{"compound": "Mg3Al3Si2TaO14", "space_group": "P321", "method": "GW (G0W0 from HSE06)", "theoretical energy gap [eV]": 7.5}
{"compound": "Mg3PtAu2", "space_group": "P4/mmm", "method": "r2SCAN", "near-Fermi-level density of states (DOS, window half-width ≈ 0.2 eV) [states/eV per atom]": 0.302, "shear modulus (VRH average) [GPa]": 38.09, "VRH Young's modulus [GPa]": 101.9, "C11 [GPa]": 126.7, "C12 [GPa]": 98.50, "C13 [GPa]": 89.72}
{"compound": "monoclinic Cu5Ge", "space_group": "C2/m", "system": "-1.2% biaxial strain parallel to (100)", "method": "PBEsol", "near-Fermi-level density of states (DOS, window half-width ≈ 0.2 eV) [states/eV per atom]": 0.296, "strain energy per atom [meV atom⁻¹]": 2.703, "average of the two in-plane principal stresses (tension taken as positive) [GPa]": -3.001}
{"compound": "trigonal O2SeSm2", "space_group": "P-3m1", "method": "SevenNet-l3i5 (machine-learned potential)", "heat of formation [eV atom⁻¹]": -3.1}
{"compound": "orthorhombic Al5Pd3Ru3Sn", "space_group": "Cmm2", "system": "-1% biaxial strain parallel to (001)", "method": "TASK", "near-Fermi-level density of states (DOS, window half-width ≈ 0.4 eV) [states/eV per atom]": 0.225}
{"compound": "Ni12AlP3", "space_group": "P4/mmm", "system": "at 6 GPa", "method": "r2SCAN", "theoretical energy gap [eV]": 0.0}
{"compound": "cubic LuN2", "space_group": "Fm-3m", "method": "PBEsol", "heat of formation [eV atom⁻¹]": 0.1}
{"compound": "tetragonal Al4Ni3Ru", "space_group": "P4/mmm", "method": "AM05", "heat of formation [eV atom⁻¹]": -0.7}
{"compound": "tetragonal Al2IrMn2PtRh2", "space_group": "I-4", "method": "r2SCAN", "average volume per atom [A^3/atom]": 14}
{"compound": "Sc2In3AlN6", "space_group": "P3m1", "method": "PET-MAD-S 1.6 (machine-learned potential)", "remark": "without LO-TO splitting", "top zone-centre optical mode [cm-1]": 660}
{"compound": "cubic CaCd", "space_group": "Fd-3m", "method": "r2SCAN", "density [g/cm³]": 4.986, "mean nearest-neighbour (NN) spacing [angstrom]": 3.207, "lattice parameter along the a axis [angstrom]": 7.407, "minimum nearest-neighbour distance for Cd [angstrom]": 3.207}
{"compound": "UPb2", "space_group": "Cmmm", "method": "PBEsol", "near-Fermi-level density of states (DOS, window half-width ≈ 0.2 eV) [states/eV per atom]": 2.212, "spin polarisation near the Fermi level [%]": 69.05, "largest single-site spin moment (m_max) [μ_B]": 2.380}